Q: What does harmonic transition-state theory on RPBE//rev-vdW-DF2 give for CH3OH* → CH2OH* + H* on Ir(211) precovered with 1.8 CH2CHCH2/nm² (1.09 nm² surface supercell)?
A: The log10 k_fwd (s⁻¹) at 200 °C is 7.3, the log10 k_fwd (s⁻¹) at 300 °C is 8.2, the log10 k_fwd (s⁻¹) at 400 °C is 8.9 and the log10 of the reverse rate coefficient in s⁻¹ per surface site at 300 °C, for unit coverages of the reacting species is 2.9.

Task: estimate the harmonic transition-state theory on rev-vdW-DF2 result for N2O* → NO* + N* on Ru(0001) precovered with 2.9 CH2CHCH2/nm² (1.02 nm² surface supercell) (remark: this method missed its lab check on clean surfaces' barriers).
Answer: log10 k_fwd (s⁻¹) at 200 °C 11.4, log10 k_fwd (s⁻¹) at 300 °C 11.7, log10 k_fwd (s⁻¹) at 400 °C 11.9, log10 of the reverse rate coefficient in s⁻¹ per surface site at 300 °C, for unit coverages of the reacting species -6.4 and decadic logarithm of the reactive sticking coefficient at 300 °C in the absence of blocking by the layer 0.0

Q: What does harmonic transition-state theory on RPBE//rev-vdW-DF2 give for SiH3Cl* → SiH2Cl* + H* over Si-terminated NiSi2(111) in the presence of 5.2 CH2CHCH2 per nm² (1.15 nm² surface supercell) (remark: the surface itself rearranges; the layer has a lower arrangement that the search missed; the layer rearranges into a higher form than its reference, and a lower one may exist; the search may have missed a lower arrangement of the layer; the reactant is unbound in this method, so this means little)?
A: The log10 k_fwd (s⁻¹) at 200 °C is -12.2, the log10 k_fwd (s⁻¹) at 300 °C is -8.1 and the log10 k_fwd (s⁻¹) at 400 °C is -5.3.

Q: What does harmonic transition-state theory on RPBE//rev-vdW-DF2 give for N2H4* → 2 NH2* on I-precovered Mo(110) (6.2 I/nm²) (1.12 nm² surface supercell) (remark: only an estimate, as no saddle converged)?
A: The log10 k_fwd (s⁻¹) at 200 °C is 6.3, the log10 k_fwd (s⁻¹) at 300 °C is 7.6, the log10 k_fwd (s⁻¹) at 400 °C is 8.5 and the log10 of the reverse rate coefficient in s⁻¹ per surface site at 300 °C, for unit coverages of the reacting species is -13.8.

Task: estimate the harmonic transition-state theory on r2SCAN+rVV10//rev-vdW-DF2 result for SiCl2N(CH3)2(ads) → N(CH3)2(ads) + SiCl2(ads) on Mo/Si-terminated t-MoSi2(110) (remark: the same calculation in rev-vdW-DF2 missed its lab check on barriers).
Answer: log10 k_fwd (s⁻¹) at 200 °C 1.6, log10 k_fwd (s⁻¹) at 300 °C 3.6, log10 k_fwd (s⁻¹) at 400 °C 5.1 and log10 of the reverse rate coefficient in s⁻¹ per surface site at 300 °C, for unit coverages of the reacting species 5.3

Task: estimate the harmonic transition-state theory on rev-vdW-DF2 result for the reaction Cu(hfac)2* + H* → Cu(hfac)* + Hhfac* on Al/Cu-terminated θ-CuAl2(101) (Hhfac: hexafluoroacetylacetone (enol), hfac: hexafluoroacetylacetonate) (remark: this method missed its lab check on barriers; a bond is so stretched that an adsorbate may be little more than its pieces; the barrier may be far too high, as the path may not begin at the reactant's lowest pose; only an estimate, as no saddle converged).
Answer: log10 of the site-normalized forward rate constant in s⁻¹ at unit coverages, 200 °C -0.2, log10 of the site-normalized forward rate constant in s⁻¹ at unit coverages, 300 °C 2.2 and log10 of the site-normalized forward rate constant in s⁻¹ at unit coverages, 400 °C 3.9

Q: What does harmonic transition-state theory on optB88-vdW//rev-vdW-DF2 give for the formation of SiH2Cl* and H* from SiH3Cl* on the Co/Si-terminated CoSi(100) slab with Cl preadsorbed at an areal density of 8.5 nm⁻² (1.17 nm² surface supercell) (remark: the same calculation in rev-vdW-DF2 missed its lab check on clean surfaces' barriers; the surface itself rearranges; an adsorbed state may be short-lived)?
A: The log10 k_fwd (s⁻¹) at 200 °C is -1.3, the log10 k_fwd (s⁻¹) at 300 °C is 0.8 and the log10 k_fwd (s⁻¹) at 400 °C is 2.3.

Task: estimate the harmonic transition-state theory on RPBE//rev-vdW-DF2 result for the ZrBr3* → ZrBr2* + Br* step on Al-terminated D0₂₃-ZrAl3(110).
Answer: log10 k_fwd (s⁻¹) at 200 °C 10.7, log10 k_fwd (s⁻¹) at 300 °C 11.1, log10 k_fwd (s⁻¹) at 400 °C 11.3 and log10 of the reverse rate coefficient in s⁻¹ per surface site at 300 °C, for unit coverages of the reacting species 7.1

Task: estimate the harmonic transition-state theory on rev-vdW-DF2 result for TaBr5* → TaBr4* + Br* over Al-terminated Al3Ta(110) in the presence of 3.6 CH3CH(CH2)CH3 per nm² (1.4 nm² surface supercell) (remark: this method missed its lab check on clean surfaces' barriers; the layer rearranges into a higher form than its reference, and a lower one may exist; may be too fast, as any rise to the separated fragments isn't counted).
Answer: log10 k_fwd (s⁻¹) at 200 °C 7.2, log10 k_fwd (s⁻¹) at 300 °C 8.2 and log10 k_fwd (s⁻¹) at 400 °C 8.9

Task: estimate the harmonic transition-state theory on RPBE//rev-vdW-DF2 result for the reaction Rh(C2H4)2(Cp)* + O* → Rh(cyclo[CCHCHCHCH])(C2H4)2* + OH* on Rh(211) precovered with 7.9 O per nm² (1.78 nm² surface supercell) (remark: the layer rearranges into a higher form than its reference, and a lower one may exist; an adsorbate's ring lies on the surface, and has nearly left its metal; an adsorbed state may be short-lived; may be too fast, as any rise to the separated fragments isn't counted).
Answer: log10 of the site-normalized forward rate constant in s⁻¹ at unit coverages, 200 °C -1.1, log10 of the site-normalized forward rate constant in s⁻¹ at unit coverages, 300 °C 1.4 and log10 of the site-normalized forward rate constant in s⁻¹ at unit coverages, 400 °C 3.1

Q: What does harmonic transition-state theory on optB88-vdW//rev-vdW-DF2 give for the H-transfer step from adsorbed CHNH2 to the Pt(111) surface, CHNH2* → CNH2* + H* (remark: the same calculation in rev-vdW-DF2 missed its lab check on barriers)?
A: The log10 k_fwd (s⁻¹) at 200 °C is 7.5, the log10 k_fwd (s⁻¹) at 300 °C is 8.7, the log10 k_fwd (s⁻¹) at 400 °C is 9.6 and the log10 of the reverse rate coefficient in s⁻¹ per surface site at 300 °C, for unit coverages of the reacting species is 2.6.

Q: What does harmonic transition-state theory on rev-vdW-DF2 give for the reaction SiH2SiH2* → 2 SiH2* on Si-terminated Mo3Si(110) precovered with 4.4 Cl per nm² (1.35 nm² cell) (remark: this method missed its lab check on clean surfaces' barriers; the barrier may be too high, as the path starts above the reactants' lowest state; no saddle was found on the path)?
A: The log10 k_fwd (s⁻¹) at 200 °C is 6.6, the log10 k_fwd (s⁻¹) at 300 °C is 7.8, the log10 k_fwd (s⁻¹) at 400 °C is 8.7 and the log10 of the reverse rate coefficient in s⁻¹ per surface site at 300 °C, for unit coverages of the reacting species is 5.0.

Task: estimate the harmonic transition-state theory on r2SCAN+rVV10//rev-vdW-DF2 result for *N(CH3)2 → *CH3NCH2 + *H on the Si/Ti-terminated Ti5Si3(0001) facet (remark: the same calculation in rev-vdW-DF2 missed its lab check on barriers; run without spin, with rev-vdW-DF2's change with spin added; the program warned about an electronic state; the saddle has no imaginary mode on a rigid slab; the saddle is mainly another motion than the bond's breaking).
Answer: log10 k_fwd (s⁻¹) at 200 °C 5.5, log10 k_fwd (s⁻¹) at 300 °C 6.8, log10 k_fwd (s⁻¹) at 400 °C 7.7 and log10 of the reverse rate coefficient in s⁻¹ per surface site at 300 °C, for unit coverages of the reacting species -5.8

Q: What does harmonic transition-state theory on RPBE//rev-vdW-DF2 give for the reaction AlH3(N(CH3)3)* → AlH3* + N(CH3)3* on Al/Sc-terminated Al3Sc(111) precovered with 3.4 N(CH3)2 per nm² (1.16 nm² cell) (remark: the layer rearranges into a higher form than its reference, and a lower one may exist; an adsorbed state may be short-lived; only an estimate, as no saddle converged; may be too fast, as any rise to the separated fragments isn't counted; the reactant is unbound in this method, so this means little)?
A: The log10 k_fwd (s⁻¹) at 200 °C is 11.3, the log10 k_fwd (s⁻¹) at 300 °C is 11.7 and the log10 k_fwd (s⁻¹) at 400 °C is 12.0.

Task: estimate the harmonic transition-state theory on rev-vdW-DF2 result for the reaction NH3* + O* → NH2* + OH* on Si-terminated ZrSi2(021) (axes c < a < b) (remark: this method missed its lab check on barriers).
Answer: log10 of the site-normalized forward rate constant in s⁻¹ at unit coverages, 200 °C 7.5, log10 of the site-normalized forward rate constant in s⁻¹ at unit coverages, 300 °C 8.3, log10 of the site-normalized forward rate constant in s⁻¹ at unit coverages, 400 °C 8.9 and log10 of the reverse rate coefficient in s⁻¹ per surface site at 300 °C, for unit coverages of the reacting species 4.4

Task: estimate the harmonic transition-state theory on optB88-vdW//rev-vdW-DF2 result for the reaction CoCp(CO)2* → CoCp(CO)* + CO* on Si-terminated CoSi2(111) precovered with 16.1 Si per nm² (1.49 nm² surface supercell) (remark: the same calculation in rev-vdW-DF2 missed its lab check on clean surfaces' barriers; may be too fast, as any rise to the separated fragments isn't counted).
Answer: log10 k_fwd (s⁻¹) at 200 °C 4.9, log10 k_fwd (s⁻¹) at 300 °C 6.5, log10 k_fwd (s⁻¹) at 400 °C 7.5 and common logarithm of the reaction probability per molecule striking the surface from the gas at 300 °C -3.6

Q: What does harmonic transition-state theory on r2SCAN+rVV10//rev-vdW-DF2 give for the reaction NH3* → NH2* + H* on Al-terminated NiAl(100) (remark: the same calculation in rev-vdW-DF2 missed its lab check on barriers)?
A: The log10 k_fwd (s⁻¹) at 200 °C is 4.2, the log10 k_fwd (s⁻¹) at 300 °C is 5.6, the log10 k_fwd (s⁻¹) at 400 °C is 6.6, the log10 of the reverse rate coefficient in s⁻¹ per surface site at 300 °C, for unit coverages of the reacting species is -3.7 and the common logarithm of the reaction probability per molecule striking the surface from the gas at 300 °C is 0.0.

Task: estimate the harmonic transition-state theory on rev-vdW-DF2 result for the reaction Ni(dmap)2* → Ni(CH3N(CH3)CHCH(CH3)O)(dmap)* + H* on Ni/Si-terminated NiSi(111) (dmap: 1-dimethylamino-2-propoxide) (remark: this method missed its lab check on barriers; the barrier may be far too high, as the path may not begin at the reactant's lowest pose).
Answer: log10 k_fwd (s⁻¹) at 200 °C -8.8, log10 k_fwd (s⁻¹) at 300 °C -5.1, log10 k_fwd (s⁻¹) at 400 °C -2.5, log10 of the reverse rate coefficient in s⁻¹ per surface site at 300 °C, for unit coverages of the reacting species -2.5 and common logarithm of the reaction probability per molecule striking the surface from the gas at 300 °C 0.0

Q: What does harmonic transition-state theory on RPBE//rev-vdW-DF2 give for AlHI2* → AlHI* + I* on Al/Cu-terminated η2-CuAl(001) (axes b < c < a)?
A: The log10 k_fwd (s⁻¹) at 200 °C is 9.8, the log10 k_fwd (s⁻¹) at 300 °C is 10.4, the log10 k_fwd (s⁻¹) at 400 °C is 10.7, the log10 of the reverse rate coefficient in s⁻¹ per surface site at 300 °C, for unit coverages of the reacting species is 9.9 and the common logarithm of the reaction probability per molecule striking the surface from the gas at 300 °C is 0.0.

Q: What does harmonic transition-state theory on optB88-vdW//rev-vdW-DF2 give for the decomposition of adsorbed Si2H6 to adsorbed SiH3SiH2 and adsorbed H on silicon-terminated C54 TiSi2(111) with 15.4 preadsorbed fluorine atoms per square nanometer (1.36 nm² surface supercell) (remark: the same calculation in rev-vdW-DF2 missed its lab check on clean surfaces' barriers; the surface itself rearranges; the layer rearranges into a lower form than its reference; it may split as it lands; the layer has a lower arrangement that the search missed; counts from the reactant's rearranged layer; the top may be too high, as its layer is in a higher form than the reactant's; may include a further rebuilding of the surface)?
A: The log10 k_fwd (s⁻¹) at 200 °C is -5.9, the log10 k_fwd (s⁻¹) at 300 °C is -3.0 and the log10 k_fwd (s⁻¹) at 400 °C is -0.9.

Task: estimate the harmonic transition-state theory on RPBE//rev-vdW-DF2 result for the reaction H2O* + O* → 2 OH* on Si-terminated HfSi(210) (axes b < c < a).
Answer: log10 of the site-normalized forward rate constant in s⁻¹ at unit coverages, 200 °C 7.4, log10 of the site-normalized forward rate constant in s⁻¹ at unit coverages, 300 °C 8.2, log10 of the site-normalized forward rate constant in s⁻¹ at unit coverages, 400 °C 8.8 and log10 of the reverse rate coefficient in s⁻¹ per surface site at 300 °C, for unit coverages of the reacting species 6.0

Q: What does harmonic transition-state theory on optB88-vdW//rev-vdW-DF2 give for the surface reaction SiH2I2* → SiH2I* + I* on the (110) face of CsCl-type RuSi with mixed Ru–Si termination and 6.2 preadsorbed CO per nm² (0.97 nm² surface supercell) (remark: the same calculation in rev-vdW-DF2 missed its lab check on clean surfaces' barriers; it may split as it lands; the saddle has no imaginary mode on a rigid slab)?
A: The log10 k_fwd (s⁻¹) at 200 °C is -0.5, the log10 k_fwd (s⁻¹) at 300 °C is 1.7 and the log10 k_fwd (s⁻¹) at 400 °C is 3.3.

Task: estimate the harmonic transition-state theory on rev-vdW-DF2 result for decomposition of adsorbed Ti(C6H6)2(NH3) to adsorbed Ti(C6H6)2 and adsorbed NH3 on N/Ti-terminated TiN(100) (remark: this method missed its lab check on barriers).
Answer: log10 k_fwd (s⁻¹) at 200 °C 10.8, log10 k_fwd (s⁻¹) at 300 °C 11.1, log10 k_fwd (s⁻¹) at 400 °C 11.4 and log10 of the reverse rate coefficient in s⁻¹ per surface site at 300 °C, for unit coverages of the reacting species 3.0

Task: estimate the harmonic transition-state theory on r2SCAN+rVV10//rev-vdW-DF2 result for the dissociation of adsorbed SiH3N(CH3)2 into adsorbed SiH2N(CH3)2 and H on the Cl-covered, Si-terminated TaSi2(10-12) surface (7.9 Cl nm⁻²) (1.53 nm² surface supercell) (remark: the same calculation in rev-vdW-DF2 missed its lab check on clean surfaces' barriers; the surface itself rearranges; the layer rearranges into a higher form than its reference, and a lower one may exist; an adsorbed state may be short-lived; it may split as it lands; the layer has a lower arrangement that the search missed; may include a further rebuilding of the surface; may be too fast, as any rise to the separated fragments isn't counted).
Answer: log10 k_fwd (s⁻¹) at 200 °C 13.0, log10 k_fwd (s⁻¹) at 300 °C 13.1 and log10 k_fwd (s⁻¹) at 400 °C 13.1